W2N [P63/mmc] | BEEF-vdW | density of states N(E) averaged over approximately E_F ± 0.2 eV 0.642 states/eV per atom
CaCo2Ge2 [I4/mmm], on the lattice of BaCo2Ge2 | DFT (PBEsol) | density of states N(E) averaged over approximately E_F ± 0.2 eV 0.414 states/eV per atom
TiAu4Zn3 [P4/mmm] | optB86b-vdW | density of states N(E) averaged over approximately E_F ± 0.2 eV 0.519 states/eV per atom
Hf5Cr [Cmmm] | HSE06 hybrid DFT | density of states N(E) averaged over approximately E_F ± 0.2 eV 0.805 states/eV per atom
MgZr2Sn [I4/mmm] | r2SCAN+SOC | density of states N(E) averaged over approximately E_F ± 0.2 eV 0.558 states/eV per atom | average Fermi velocity 4.497 10⁵ m/s
ScBiS2 [C2/c], -2.4% uniaxial strain along [010] | rMS-RPBEl | density of states N(E) averaged over approximately E_F ± 0.2 eV 0.119 states/eV per atom
InGa2SbAs4 [Pmm2], on the lattice of InGa2AlAs4 | r2SCAN+SOC | density of states N(E) averaged over approximately E_F ± 0.2 eV 0.292 states/eV per atom
AgAl [P4mm] | r2SCAN meta-GGA | density of states N(E) averaged over approximately E_F ± 0.2 eV 0.317 states/eV per atom